DFT results

crystal	case	functional	remark	O 1s XPS binding energy shift (initial-state approximation) referenced to the mean of all O sites in the defect-free film [eV]	initial-state O 1s core-level binding energy shift relative to the same atom in the defect-free structure [eV]
amorphous InGaZnO4	O atom (bonded to 1 In and 2 Ga; 3.02 Å from the defect) (the lower in shift of 2 such) at interstitial H (charge +1; as a hydroxyl; nearest metals Ga at 2.5 Å, Ga at 2.6 Å, In at 2.6 Å, Ga at 2.9 Å and Zn at 3.1 Å)	r²SCAN	not checked against measurements; a learned potential made the glass; without the cell's charged background, about 0.2 eV higher per unit of positive charge; with the core hole its sign may differ	-0.10	-0.01